Simulation summary

Task: estimate the BLYP+D3 result for a neutral Cd vacancy (6-fold site) in CdZnSiO4 (space group Cm) (28-atom cell, from the pure elements) (remark: doubtful: it includes the strain energy of another functional's geometry).
Answer: defect formation enthalpy ΔH_f 4.58 eV

Q: What does r2SCAN+SOC give for V_N^0 (site 1 of 3) in Hf5ZrN5 (space group C2/m) (33-atom cell, chemical potentials of the pure elements) (remark: doubtful: it includes the strain energy of another functional's geometry)?
A: The defect formation enthalpy ΔH_f is 3.68 eV.